## cubic ScCu4Al (F-43m)
optB88-vdW results
near-Fermi-level density of states (DOS, window half-width ≈ 0.4 eV): 0.287 states/eV per atom

## tetragonal ScHfP2 (I4_1/amd)
r2SCAN+SOC results
ΔEf: -1.58 eV/atom

## In3Al2P3Sb2 (Cm), (010) surface, 8.4 Å film
vdW-DF2 results
remark: doubtful: it includes the strain energy of another functional's geometry
surface energy: 0.49 J/m^2

## B1 InN, mercury incorporated on the indium sublattice (Hg_{In}), 1 in 16
DFT-PBEsol results
near-Fermi-level density of states (DOS, window half-width ≈ 0.4 eV): 0.208 states/eV per atom

## hexagonal ScPt3Al2 (P6_3/mmc)
PET-MAD-S 1.6 (machine-learned potential) results
modulus of rigidity (Hill average): 77.74 GPa
aggregate Young's modulus Y (VRH): 200.1 GPa
elastic stiffness constant C11: 287.2 GPa
elastic stiffness constant C12: 126.1 GPa
elastic stiffness constant C13: 94.45 GPa
elastic stiffness constant C33: 223.7 GPa

## Rb2Cd5As4 (Cmcm), In substituting for Cd (site 3 of 3), 1 in 20
DFT-r2SCAN results
ΔE_sub: 0.40 eV

## orthorhombic Cd2HgS3 (Cmc2_1), (100) surface plane, 6.2 Å film
N12 results
remark: doubtful: it includes the strain energy of another functional's geometry
surface energy: 0.32 J/m^2

## tetragonal TiGeO4 (I-4m2), (100) surface plane, 5.6 Å film
DFT-r2SCAN results
calculated lowest direct band-gap energy E_dir: 2.825 eV

## orthorhombic TiMo (Pmmn), (010) surface plane, 11.0 Å film
DFT-HSE06 results
remark: doubtful: it includes the strain energy of another functional's geometry
surface energy: 2.78 J/m^2

## K2AgVSe4 (Fddd), As substituting for Se, 1 in 16
DFT-HSE06 results
calculated max. energy gap near EF: 1.035 eV
calculated energy separation between the highest filled and lowest empty states: 1.035 eV
M_tot per cell: 1 μB
max. atomic spin moment ms: 0.344 μB

## chalcopyrite ZnSnAs2 (I-42d), W substituting for Zn, 10% W
DFT-HSE06 results
calculated max. energy gap near EF: 0.489 eV
calculated energy separation between the highest filled and lowest empty states: 0.364 eV
measured: undoped ZnSnAs2 (I-42d): band gap 0.7 eV

## melilite-type Ba2FeGe2O7, neutral iron vacancy (V_{Fe}), 48-atom cell
HISS results
calculated energy separation between the highest filled and lowest empty states: 2.034 eV
M_tot per cell: 14 μB
max. atomic spin moment ms: 4.088 μB

## γ-Li3PS4, iodine incorporated on the sulfur sublattice (I_{S}) (site 2 of 3), 1 in 16
DFT-HSE06 results
ΔE_sub: 1.42 eV

## double perovskite Ca2MgWO6, (010) surface plane, 5.6 Å film
CHGNet 0.3.0 (machine-learned potential) results
surface energy: 1.01 J/m^2

## tetragonal TiVPt6 (P4/mmm)
DFT-PBEsol results
volume per atom: 14.6 Å^3/atom

## monoclinic Pb6S5Te (P2/m), bismuth incorporated on the tellurium sublattice (Bi_{Te}), 1 in 4
DFT-PBEsol results
remark: doubtful
ΔE_sub: 1.46 eV

## hexagonal Zr5Pb3 (P6_3/mcm), neutral lead vacancy (V_{Pb}), 32-atom cell, Pb-rich
DFT-r2SCAN results
formation energy E_f: 3.39 eV

## tetragonal MnFe2Pt (I4/mmm), (100) surface plane, 5.4 Å film
DFT-HSE06 results
remark: not the ground state; doubtful: it includes the strain energy of another functional's geometry
surface energy: 1.64 J/m^2

## monoclinic YbCuAl2 (C2/m)
N12 results
near-Fermi-level density of states (DOS, window half-width ≈ 0.4 eV): 0.411 states/eV per atom

## A15 Mo3Ge, strontium incorporated on the molybdenum sublattice (Sr_{Mo}), 1 in 24
HISS results
near-Fermi-level density of states (DOS, window half-width ≈ 0.4 eV): 0.382 states/eV per atom

## tetragonal YScRh2Te2 (P-4m2)
evGW0@r2SCAN results
calculated Eg: 0.69 eV

## NaInTiF6 (P312), neutral F interstitial, 27-atom cell
DFT-r2SCAN results
remark: doubtful
max. atomic spin moment ms: 0.194 μB

## monoclinic FeIr2Ni8 (C2/m), (110) surface plane, 6.8 Å film
DFT-PBEsol results
workfunction: 4.95 eV

## CaBi (P4/mmm)
DFT-PBEsol results
near-Fermi-level density of states (DOS, window half-width ≈ 0.4 eV): 0.388 states/eV per atom